When Ru at the Σ3 (112)[1-10] symmetric tilt grain boundary in fcc Cu (substituting on the most compressed Cu site, one solute atom per 0.63 nm²) is calculated with r2SCAN (remark: this method missed its lab check), the segregation energy from a substitutional site in bulk Cu (negative if bound) is 0.21 eV.